DFT results

| compound | case | functional | remark | enthalpy of reaction at 298 K [eV] |
|---|---|---|---|---|
| reaction Ru(tmm)(CO)3(g) + 4 O3(g) → Ru(s) + 5 CO2(g) + 2 CO(g) + 3 H2O(g) | tmm: trimethylenemethane | ωB97M(2) with measured sublimation enthalpies | the same calculation in ωB97M-V missed its lab check | -32.70 |
| reaction Ni(dmap)2(g) + 2 Al(CH3)3(g) + H2(g) → Ni(s) + 2 Al(dmap)(CH3)2(g) + 2 CH4(g) | dmap: 1-dimethylamino-2-propoxide | ωB97M(2) with measured sublimation enthalpies | the same calculation in ωB97M-V missed its lab check | -4.68 |
| heterogeneous reaction MoF₆(gas) + 2 SiCl₄(gas) + 7 H₂(gas) → MoSi₂(solid) + 8 HCl(gas) + 6 HF(gas) | - | ωB97M-V with measured sublimation enthalpies and rev-vdW-DF2's formation energy of the solid | this method missed its lab check | 4.09 |
| reaction MoCp2Cl2(g) + 2/3 BH3(g) → Mo(s) + 2 CpH(g) + 2/3 BCl3(g) | - | ωB97M(2) with measured sublimation enthalpies | the same calculation in ωB97M-V missed its lab check | -0.32 |